DFT results

[r2SCAN meta-GGA] cubic barium stannate (Pm-3m, no. 221): volumetric mass density = 7.15 g cm⁻³, energy relative to competing phases = -35 meV per atom, cohesive energy (E_coh) = 5.20 eV per atom [experiment: density = 7.24 g/cm³]
[r2SCAN meta-GGA] Li2Mg3Ni (P-3m1): ΔEf = -0.04 eV per atom
[r2SCAN meta-GGA] cubic Al5Tl3O12 (Ia-3d, no. 230): volumetric mass density = 7.12 g cm⁻³, cohesive energy (E_coh) = 5.24 eV per atom
[r2SCAN meta-GGA] Pt2GeSi (P21/m): V/N = 15.8 Å³ per atom
[r2SCAN+rVV10] hexagonal BeSrSi (P63/mmc, no. 194): ΔEf = -0.34 eV per atom
[HSE06 hybrid DFT] Zn3W3O8 (R3m): computed Eg (direct) = 1.88 eV, computed band-gap energy (incl. SOC) = 1.64 eV
[r2SCANh] trirutile VTa2O6: computed Eg (direct) = 1.33 eV, volumetric mass density = 8.16 g cm⁻³, energy relative to competing phases = -54 meV per atom
[r2SCAN meta-GGA] Ba2Ru2Cu4P5 (P4/mmm): V/N = 18.3 Å³ per atom